Calculated properties

- amorphous InGaZnO4, In atom (with a share of the trapped electrons; neighbours O at 2.14, 2.16, 2.28 and 2.58 Å; nearest metal Zn at 2.55 Å; 3.28 Å from the defect) at interstitial H (charge -1; as a hydroxyl; nearest metals Zn at 2.5 Å, Ga at 2.6 Å, Ga at 2.6 Å, Zn at 2.7 Å and In at 3.0 Å): LAK ΔSCF on r2SCAN geometries (remark: not checked against measurements; a learned potential made the glass; it may ionize in a larger cell; metals trap two of the electrons, and in HSE06 such forms are almost never as stable as charge +1; includes a lasting rearrangement of the glass; without the cell's charged background, about 0.2 eV higher per unit of positive charge) In 3d XPS binding energy shift vs. the mean over In atoms in the defect-free film -0.56 eV